compound; space group; case; theory; theoretical E_g [eV]
BaCaAl₄O₈; Pm, No. 6; ε_biax = -2.25% in the (100) plane, all other strains zero; LDA; 4.28